Calculated properties

crystal & system & method & mean Bader net atomic charge on strontium [e] & mean Bader net atomic charge on hafnium [e] & mean Bader net atomic charge on zirconium [e] & mean Bader net atomic charge on tungsten [e] & mean Bader net atomic charge on oxygen [e] \\
\hline
Hf0.5Zr0.5O2, tetragonal, S.G. P42/nmc, cation sites 3.12% Sr and 3.12% W & cell and ions relaxed to zero stress, single Hf15Zr15SrWO64 SQS cell & r2SCAN+rVV10 & 1.59 & 2.74 & 2.70 & 3.09 & -1.35 \\